Calculated properties

Crystal & Symmetry & Case & Method & Remark & Formation enthalpy [eV atom⁻¹] \\
\hline
PtFe₇ & Pmmm, no. 47 & - & PBEsol & - & 0.0 \\
TiNiSb₂O₈ & Cmmm, no. 65 & - & r2SCAN & - & -2.0 \\
H₂TeNF₅ & P2₁, no. 4 & - & rev-vdW-DF2 & - & -1.4 \\
MoWO₅ & Pmma, no. 51 & - & rVV10 & doubtful: it includes the strain energy of another functional's geometry & -2.1 \\
ZrPdAg & I4mm & - & RPA@r²SCAN & - & -0.5 \\
Ag₂S₃ & Immm, no. 71 & - & rev-vdW-DF2 & doubtful: it includes the strain energy of another functional's geometry & 0.2 \\
LaRhZn & P-62m & - & SevenNet-0 (machine-learned potential) & - & -0.7 \\
BaPbRu2O6 & P3m1 & - & vdW-DF2 & doubtful: it includes the strain energy of another functional's geometry & -1.7 \\
RuRh2In3 & I4/mmm & I4/mmm order with 56% unlike pairs & r2SCAN & - & -0.4 \\
Sn₇Si₄C₃ & R3m, no. 160 & - & PBEsol & - & 0.5 \\
Cu₂YMg & P6₃/mmc, no. 194 & - & PBEsol & - & -0.2 \\
TaYSrBaO₆ & I-4, no. 82 & - & LAK & doubtful: it includes the strain energy of another functional's geometry & -3.5 \\
Zr₄S₅Te₃ & Pm, no. 6 & - & MS-PBEl & doubtful: it includes the strain energy of another functional's geometry & -1.3 \\
InHgPS & R3m, no. 160 & - & r2SCAN & - & -0.3 \\
Co₂Ag₃Ru & P3m1, no. 156 & - & r2SCAN & - & 0.3 \\
NiSrCl₆ & R-3, no. 148 & - & r2SCAN & - & -1.3 \\
Pt₂CeMgP₂ & P-3m1, no. 164 & - & r2SCAN & - & -1.1 \\
BiScPb₂O₆ & Fm-3m, no. 225 & - & MS2 & doubtful: it includes the strain energy of another functional's geometry & -1.6 \\
Fe2NiSn & P4/mmm & - & r2SCAN & - & 0.0 \\
TlAg₂BaSe₄ & I-42m, no. 121 & - & HSE06 & - & -0.7 \\
In3Ga4PAs6 & Cm & - & r2SCAN & - & -0.4 \\
RhCrV₂Ta₂ & Cm, no. 8 & - & HSE06 & doubtful: it includes the strain energy of another functional's geometry & -0.1 \\
TiAg₂Ba₂Se₄S & Cm, no. 8 & - & PBEsol & - & -1.2 \\
Al₃In₃S₂Te₄ & Cm, no. 8 & - & r²SCAN+D3(BJ) & - & -0.5 \\